DFT results

At the DD-PBE0 on HSE06 geometries level, a complex of a H interstitial defect and a Ge monovacancy in rutile germania [No. 136] (charge -2, spin 1/2, about Cs symmetry, nucleus: H with 1 O at 0.98 Å, part of the defect, 2.95 Å from the atom with the most spin) shows an isotropic ¹H hyperfine coupling a of 0.02 MHz, an axial ¹H hyperfine coupling b (A∥ = a + 2b) of 2.48 MHz and a net spin on the atom (in its Voronoi cell) of 0.000 electrons.

At the r²SCAN+rVV10 level, the reaction WF6 → WF5* + F* (dissociative adsorption) on clean Ru(0001) (surface supercell of 1.01 nm²) (remark: the saddle covers only a later part of the step) shows a zero-point correction to the activation barrier (from the adsorbed state) of -0.02 eV and a zero-point correction to the transition-state energy (relative to the separated reactants) of -0.02 eV.

According to scalar-relativistic Hartree-Fock, an isolated system of one neutral argon atom and one neutral iodine atom (b = 0 trajectory on the lowest electronic state found, as a function of relative translational energy) (remark: not checked against measurements) has a distance of closest approach (at 1 eV) of 2.641 Å, a distance of closest approach (at 3 eV) of 2.272 Å, a distance of closest approach (at 10 eV) of 1.868 Å, a distance of closest approach (at 30 eV) of 1.510 Å, a distance of closest approach (at 100 eV) of 1.171 Å and a distance of closest approach (at 300 eV) of 0.867 Å.

At the ωB97M-V without VV10//ωB97X-D3(BJ) level, gaseous RuI(CO)2 (name: dicarbonyliodoruthenium) (remark: not checked against measurements) shows a mean static electronic polarizability of 15.8 Å³.

At the r²SCAN+rVV10 level, the reaction OH* + aniline → NHPh* + H2O (surface group's replacement) on hydroxylated MgO(111), with 13.1 bridging OH per nm² (0.91 nm² cell) (remark: not checked against measurements; a lower path may exist; includes a rearrangement after desorption; the product isn't quite the equation's) shows an overall barrier (largest rise from any state to a later one, desorption included) of 2.64 eV.

At the scalar-relativistic CCSD(T) level, an isolated system of one neutral strontium atom and one neutral antimony atom (lowest electronic state found, relative to the separated-atom limit) (remark: not checked against measurements; less sure, as one determinant describes the pair poorly) shows an interaction energy (2.8 Å apart) of -0.406 eV.

At the DFT (r2SCAN) level, t-phase ZrO2 (P42/nmc) with 6.25% Be (cation-site basis) and 3.12% compensating O vacancies (O-site basis) (σ = 0, single SQS configuration, Zr30Be2O62) (remark: the same calculation in r2SCAN+rVV10 missed its lab check) shows a mean static permittivity (at fixed strain) of 41.7, a lowest principal static permittivity (at fixed strain) of 19.8, a middle principal static permittivity (at fixed strain) of 44.9 and a highest principal static permittivity (at fixed strain) of 60.3.

According to DD-RSH-CAM, a Ge atom occupying a Ca lattice site in fluorite calcium fluoride has a zero phonon line (hole capture at charge -1) of 10.52 eV, a relaxation energy (hole capture at charge -1) of 2.69 eV, a mean phonon energy (hole capture at charge -1) of 36 meV, a lower bound on the Huang Rhys factor (hole capture at charge -1) of 75.5, a classical barrier to nonradiative capture (hole capture at charge -1) of 5.71 eV and an emission peak if radiative (hole capture at charge -1) of 7.83 eV.

At the r²SCAN molecular dynamics level, the recoil ejection of F from the surface of initially bare TiN(100), then modified (N replaced by 3 F: 5.6 per nm²) (0.71 nm² slab at 0 K, F launched at 8.328 eV along the outward normal from 0.02 Å below the top atom, 1 bond to substrate Ti, single run) (remark: the fragment may still share charge with the slab where its flight was stopped) shows a magnetic moment within the F's atomic spheres (at 5.93 fs) of 0.00 μB, a magnetic moment within the F's atomic spheres (at 12.25 fs) of 0.00 μB, a magnetic moment within the F's atomic spheres (at 18 fs) of 0.00 μB, a magnetic moment within the F's atomic spheres (at 25.59 fs) of 0.10 μB, a magnetic moment within the F's atomic spheres (at 33.98 fs) of 0.24 μB and a magnetic moment within the F's atomic spheres (at 44.7 fs) of 0.30 μB.

At the r²SCAN+rVV10 level, a Cl atom (bonded to Mo, and to Ru of the surface; one of 4 alike) of intact adsorbed MoCl5 on bare RuAl(110) (coverage 1.00 per nm²) (remark: at best metastable, as a reacted form is lower) shows a bond length Cl-Mo of 2.45 Å, a bond length Cl-Ru (to the surface) of 2.37 Å and a height above the adsorbate-free surface's top heavy atom of 2.5 Å.

According to rev-vdW-DF2, the reaction Ta((CH3)3CN)(N(CH3)2)(NH2)* + H* → Ta((CH3)3CN)(NH2)* + HN(CH3)2* on N-terminated ε-TaN(10-11) (remark: this method puts whole depositions too far uphill) has a reaction energy (each species adsorbed separately) of 0.83 eV.

At the hybrid DFT (HSE06) level, V_O + N near the interface of a-Al2O3 on a-InGaZnO4 (depth in a-Al2O3 = 5.1 Å, relative to interface 2) (remark: one site in one model; includes a wider rearrangement of the stack; a lower structure may be missing; an unsure charge correction; not checked against measurements) shows a binding energy (positive if bound) relative to a free N atom (Fermi level at the VBM of amorphous InGaZnO4) of 5.15 eV and a binding energy (positive if bound) relative to a free N atom (Fermi level at mid-gap of amorphous InGaZnO4) of 2.53 eV.

At the r²SCAN+rVV10 level, one Al atom on free-standing monolayer 1T-SnS2 with one S vacancy in the upper face (where it lands from below) (remark: the spin state depends on the k-mesh) shows a Hirshfeld moment of Al of 0.01 μB and a net spin moment of 1 μB.

At the B3LYP-D4/C-PCM level, the first intermediate in the aqueous cleavage of the Hf-N bond of Hf(NH2)3-NHHf(NH2)3 (a cluster model of a nitrogen-rich nitride of Hf) by H2O2 (keeping its O-O bond) (3 further explicit waters, etchant at 1 mol/L, a path on which the metal first binds the new group; at this point: with the bond whole and a new group other than water on the metal) shows a Hf-N distance (bond to the leaving group) of 2.295 Å.

At the hybrid DFT (HSE06) level, F-doped amorphous In-Zn-O (one F_O, In:Zn = 5:1) (EF at CBM, vs. ½F2 and ½O2, original O-site coordination: 1 Zn (2.07 Å) + 3 In (2.16, 2.19, 2.33 Å)) (remark: a learned potential made the glass; not checked against measurements; one site in one model) shows a formation energy (charge +1) of -1.41 eV.

At the r²SCAN+rVV10 on r²SCAN geometries level, Cu interstitial in a-Zr2Al2O7 (ensemble mean over amorphous models, lowest-energy site in each) (remark: not checked against measurements; a learned potential made the glass; charge or spin leaves the guest in some cells) shows a transition level above valence band (+1/-1) of 3.32 eV.

According to transition-state theory on rev-vdW-DF2//r²SCAN+rVV10, tricarbonyl(trimethylenemethane)ruthenium adsorbed on a full inhibitor layer of trimethoxy(propyl)silane (bound by Si(nPr)(OMe)3 + H* → SiC5H13O2* + CH4O; 2.0 per nm²) on amorphous TiO2 surface bearing 4.1 OH groups per nm² (A = 1.46 nm², P = 10 Pa) (remark: not checked against measurements; one patch of a glass that a learned potential made; with estimated vibrations) has a log10 of the equilibrium fractional coverage by the intact molecule, ignoring reactions (250 °C) of -8.8.

According to ωB97M-V//ωB97X-D3(BJ), the gas-phase dissociative electron attachment e⁻ + MoCl4(PMe3) → MoCl3(PMe3) + Cl⁻ (remark: not checked against measurements; a ground state's spin is unsure) has a thermochemical threshold energy at 0 K of -0.29 eV.

According to r²SCAN + a wind-force scattering model, the exchange of a solute Mo atom with a neighboring Ir vacancy in Ir (iridium) [No. 225] (jump vector (0, 0.5, 0.5) in fractional coordinates, jump length 2.72 Å) (remark: this method missed its lab check; not relaxed in its magnetic state; its sign is often wrong in transition metals) has an electron-wind coefficient K, the wind's effective charge times the resistivity (negative if pushed along the electron flow) (current along the jump) of 187 μΩ cm.

At the ωB97M-V//ωB97X-D3(BJ) level, gaseous W(NO)⁻ (anion of: nitrosyltungsten) (remark: a ground state's spin is unsure; spin-contaminated) shows a ground-state spin multiplicity of 3.

According to transition-state theory on optB88-vdW//r²SCAN+rVV10, the reaction Ru(acac)2(CO)2 → Ru(acac)2(CO)* + CO (Ru(acac)2(CO)2 = bis(acetylacetonato)dicarbonylruthenium) at a full inhibitor layer of (dimethylamino)trimethylsilane (bound by SiMe3(NMe2) + H* → SiC3H9* + C2H7N; 0.7 per nm²) on methylated amorphous SiO2 with 2.8 × 10¹⁴ Si-CH3/cm² and 1.4 × 10¹⁴ OH/cm² (SiOCH model) (A = 1.45 nm², P = 10 Pa) (remark: not checked against measurements; one patch of a glass that a learned potential made; the slab may have a lower form; with estimated vibrations) has a log10 of the net rate per site in s⁻¹, ignoring competing reactions (150 °C) of -13.9, a log10 of the net rate per site in s⁻¹, ignoring competing reactions (250 °C) of -11.7 and a log10 of the net rate per site in s⁻¹, ignoring competing reactions (350 °C) of -10.3.

At the r²SCAN ΔSCF on r²SCAN+rVV10 geometries level, a C atom (in C2H6Al; bonded to 3 H and Al; one of 2 alike) of the adsorbed product of the step O-H* + AlMe3 → O-AlMe2* + CH4 on hydroxylated α-Al2O3(0001) slab carrying 15.3 bridging OH groups per square nanometer of surface (θ = 0.73 nm⁻²) (remark: not checked against measurements; the product may have lower forms) shows a core-level C 1s binding-energy shift (relative to C bonded to 3 H and Al in gaseous AlMe3) of -2.50 eV, an initial-state part of the C 1s shift (relative to C bonded to 3 H and Al in gaseous AlMe3) of -1.62 eV and a final-state (screening) part of the C 1s shift (relative to C bonded to 3 H and Al in gaseous AlMe3) of -0.88 eV.

According to ωB97M-V//ωB97X-D3(BJ), the gas-phase dissociative electron attachment e⁻ + Si(OMe)3(OPh) → Si(OMe)2(OPh)⁻ + OCH3 (remark: not checked against measurements) has a thermochemical threshold energy at 0 K of 3.40 eV.

According to ωB97X-D3(BJ), gaseous Mo(NtBu)2H2⁺ (doublet, cation of: bis(tert-butylimido)dihydridomolybdenum) has a zero-point energy of 7.277 eV.

According to harmonic transition-state theory on optB88-vdW//rev-vdW-DF2, the decomposition of adsorbed CHNH to adsorbed CNH and adsorbed H on silicon-terminated TiSi(210) (indexed with b < c < a) (remark: the same calculation in rev-vdW-DF2 missed its lab check on barriers) has a log10 of the forward rate constant in s⁻¹ (200 °C) of 5.7, a log10 of the forward rate constant in s⁻¹ (300 °C) of 7.2, a log10 of the forward rate constant in s⁻¹ (400 °C) of 8.2 and a log10 of the backward rate constant in s⁻¹ (300 °C, per site at unit coverages) of 9.8.

According to r²SCAN+rVV10 on rescaled rev-vdW-DF2 geometries, Si-terminated NbSi2(10-12) with one Si atom in the surface plane replaced by Cl (Cl moves off-site on relaxation) (remark: the same calculation in rev-vdW-DF2 missed its lab check on pure metals) has a substitution energy (Cl taken from gaseous HCl minus ½ H2, Si returned to solid Si) of -1.07 eV and a segregation energy (from the like site 4.1 Å deep, negative if this site is favored) of -3.96 eV.

At the hybrid DFT (HSE06) level, Rh on Si's site in zinc-blende SiGe [F-43m] (an ordered alloy, net spin 1 μB at charge 0 and 0 μB at charge -1) (remark: the same atoms are lower as another defect; such values missed their lab check) shows a relaxation energy (charge 0, from the geometry of charge -1) of 0.20 eV, a Huang Rhys factor (charge 0, from the geometry of charge -1) of 15, an effective phonon energy (charge 0, along the 0/-1 configuration coordinate) of 13 meV, a relaxation energy (charge -1, from the geometry of charge 0) of 0.19 eV, a Huang Rhys factor (charge -1, from the geometry of charge 0) of 15 and an effective phonon energy (charge -1, along the 0/-1 configuration coordinate) of 13 meV.

According to rev-vdW-DF2 on r²SCAN+rVV10 geometries, one Al atom on free-standing pristine monolayer 1T-PtS2 (remark: not checked against measurements; a trap on the path costs more to leave) has a barrier to pass through the sheet from where it lands of 0.04 eV.

According to DD-PBE0 on HSE06 geometries, Ge on Si's site next to interstitial Fe in diamond cubic Si [Fd-3m] (charge +1, spin 3/2, about Cs symmetry, nucleus: Si with 4 Si at 2.36 to 2.43 Å and 1 Fe at 2.68 Å, 2.68 Å from the atom with the most spin) (remark: the isotropic part lacks core polarization) has an isotropic ²⁹Si hyperfine coupling a of -5.38 MHz and an axial ²⁹Si hyperfine coupling b (A∥ = a + 2b) of -1.62 MHz.

At the DFT (r2SCAN) level, a complex of a H interstitial defect and an O atom occupying an As lattice site in cubic aluminum arsenide (charge 0, Cs symmetry, local vibrational mode: the 7th highest of 10 found about its light atoms, in a phonon gap) (remark: further local modes may be missing) shows a share of the mode's kinetic energy (on an Al 1.69 Å from the defect's H) of 0.35, a share of the mode's kinetic energy (on the defect's O) of 0.35, a share of the mode's kinetic energy (on the defect's H) of 0.03 and an angle of the motion from a ⟨110⟩ direction (for the defect's O) of 17 degrees.

At the ωB97M-V//ωB97X-D3(BJ) level, gaseous NbMe4 (name: tetramethylniobium) shows a Nb 4d share of the orbital emptied by vertical ionization of 87 %, a H 1s share of the orbital emptied by vertical ionization of 10 % and a root-mean-square radius of the orbital emptied by vertical ionization of 1.4 Å.

According to r²SCAN with semicore states, an In atom (bonded to 5 O at 2.06 to 2.20 Å) in In2O3 in the amorphous phase (defect-free, melt-quenched sample 4) (remark: such values missed their lab check, which had only other elements; a learned potential made the glass) has a quadrupole coupling C_Q of ¹¹⁵In of -68 MHz.